In$_{2}$BaSe$_{2}$S$_{2}$ in Cccm, holes | r2SCAN with spin–orbit coupling | Seebeck coefficient at 900 K (doping 1e+18 per cm³) 697 μV/K | Seebeck coefficient at 900 K (doping 1e+19 per cm³) 500 μV/K | Seebeck coefficient at 900 K (doping 1e+20 per cm³) 306 μV/K | Seebeck coefficient at 900 K (doping 1e+21 per cm³) 134 μV/K
Sr5(BO3)3Cl in C2221 | r2SCAN (remark: signs depend on the cell's orientation) | second-harmonic coefficient (d14) -0.54 pm/V
In$_{3}$Si$_{23}$ in Pm$\bar{3}$n, at T = 300 K | r2SCAN | cubic forces at classical thermal displacements percent of harmonic 18 | four phonon percent of heat carrying phonons scattering 19 | tunnelling percent of conductivity 17
hcp cobalt, at T = 600 K | r2SCAN (remark: metallic, and in good metals electrons carry most of the heat; the lattice part leaves out scattering by electrons, so may be too high) | lattice thermal conductivity (a) 9.5 W/(m K) | lattice thermal conductivity (b) 9.5 W/(m K) | lattice thermal conductivity (c) 7.9 W/(m K)
In$_{2}$CdSiAs$_{4}$ in I$\bar{4}$2m, at T = 300 K | r2SCAN+rVV10 | cubic forces at classical thermal displacements percent of harmonic 18 | four phonon percent of heat carrying phonons scattering 15 | tunnelling percent of conductivity 1
Sb$_{2}$O$_{9}$S$_{2}$ in P4$_{1}$2$_{1}$2 | r2SCAN | nearest neighbours (S–O) 1.46 Å | nearest neighbours (Sb–O) 1.92 Å
CuCa$_{2}$O$_{2}$F$_{2}$ in I4/mmm | PBEsol+U | highest polar longitudinal frequency 659 cm-1
AuScGe in P6$_{3}$mc, holes | HSE06 with spin–orbit coupling | Seebeck coefficient at 300 K (doping 1e+18 per cm³) -11 μV/K | Seebeck coefficient at 300 K (doping 1e+19 per cm³) -10 μV/K | Seebeck coefficient at 300 K (doping 1e+20 per cm³) 0 μV/K